tetragonal MoPd12Ga3 in P4/mmm, No. 123 by DFT-r2SCAN => Curie temperature 54 K
orthorhombic La3MgIn in Cmcm, No. 63 by DFT-r2SCAN => quadrupole coupling size (In) 28.8 MHz, highest NQR line (In) 4.68 MHz